First-principles data

Formula  Symmetry  System  Method  Remark  Result
glassy InGaZnO4  -  O atom (bonded to 1 In, 1 Ga and 2 Zn; 3.91 Å from the defect) at interstitial H (charge -1; as a hydroxyl; nearest metals Ga at 2.4 Å, Ga at 2.5 Å, Ga at 2.7 Å, In at 2.8 Å and Ga at 2.9 Å)  DFT (r2SCAN)  not checked against measurements; a learned potential made the glass; it may ionize in a larger cell; metals trap two of the electrons, and in HSE06 such forms are almost never as stable as charge +1; without the cell's charged background, about 0.2 eV higher per unit of positive charge; with the core hole its sign may differ  O 1s XPS binding energy shift (initial-state approximation) referenced to the mean of all O sites in the defect-free film 0.20 eV; initial-state contribution to the O 1s binding energy shift, referenced to the same atom with no defect present 0.08 eV
hydrolysis of the Y–O bond in the Y2O3 cluster model YCl2(H2O)-OY(OH)2(H2O) by H2O in aqueous solution  -  hydrolysis in pure water, 3 additional explicit water molecules  LC-ωPBE-D3(BJ)/SMD//B3LYP-D4  this method missed its lab check; the metal has fewer neighbors than in many solids, so may react far more easily than its film; the metal may hold too few waters; ωB97M-V's barriers on metals are below measured ones; forms with a further bridge, which can be much lower, were left out  Gibbs free energy of activation ΔG‡ at 25 °C for the greatest climb from the reactants or any previously reached minimum 35.7 kJ/mol; log₁₀(k_TST/s⁻¹) per bond (pure H₂O, 25 °C) 6.5
HfSiO4  #141  point defect F_O, charge +1, atom: Hf with 7 O at 2.03 to 2.29 Å and 1 F at 2.28 Å, 2.3 Å from the defect  HSE06 ΔSCF on r²SCAN geometries  such values missed their lab check, which had only other elements; the frozen core may make Hf's shifts 10 to 20% too large  Hf 4f XPS chemical shift relative to the defect-free host 0.60 eV
dissociative ionization of gas-phase CHF2OCH3 by electron impact to give CH3OCF2⁺ + H + 2e⁻  -  parent molecule: difluoromethyl methyl ether  r²SCAN-D4//ωB97X-D3(BJ)  -  thermochemical onset at 0 K 11.44 eV
Cd on Sn's site in free-standing monolayer 1T-SnS2  -  -  r²SCAN+rVV10+SOC  the same atoms are lower as another defect; such values missed their lab check  (2+/+) level relative to the valence band maximum -0.62 eV; (2+/+) level's depth below the conduction band minimum 2.57 eV; (+2/+1) charge transition level relative to the vacuum level -7.73 eV
protolytic equilibrium [BF2(OH)(H2O)] ⇌ [BF2(OH)2]⁻ + H⁺ in aqueous medium  -  -  ωB97M-V/SMD//B3LYP-D4 with no outer waters and a literature proton hydration energy  this method missed its lab check; the method's mean absolute error on like measurements is 4.1 log units  acid dissociation constant (pKa) at 25 °C -2.1; standard free energy of reaction (ΔG°_r, 25 °C) -12.1 kJ/mol
gallium zinc oxide (amorphous, 5 Ga per 1 Zn)  -  O atom (neighbours Ga at 1.85 Å (which has 5 O), Ga at 1.89 Å (5 O), Ga at 1.89 Å (5 O); 3.82 Å from the defect) at an O vacancy holding one H (charge -1; as H on metal; the missing O was bonded to 2 Ga and 1 Zn; nearest metals Ga at 1.2 Å, Ga at 1.8 Å, Zn at 2.5 Å, Ga at 3.3 Å and Ga at 3.3 Å)  HSE06 on r²SCAN geometries  such values missed their lab check; a learned potential made the glass; metals trap two of the electrons, and in HSE06 such forms are almost never as stable as charge +1; the sign means little, as η is near 1  ¹⁷O quadrupolar coupling constant C_Q 3.97 MHz; asymmetry parameter η of the electric field gradient tensor 0.91
4H polytype of SiC (P6₃mc) with gallium substituted for 6.25% of its carbon atoms (3.0×10²¹ dopants per cm³)  -  periodic array of neutral dopants, site beside 4 Si (hexagonal), at the undoped r2SCAN lattice, site symmetry 3m  DFT (r2SCAN)  not checked against measurements; another form is close in energy, and other methods may prefer it  mean radius R1 of the first coordination shell of Ga 2.135 Å; shortest Ga nearest-neighbor distance 2.130 Å; maximum Ga–ligand bond length 2.136 Å; off-site displacement of the gallium atom 0.07 Å; mean undoped-host bond length at the substitution site 1.886 Å; mean Δa/a0 (free cell) 1.710 %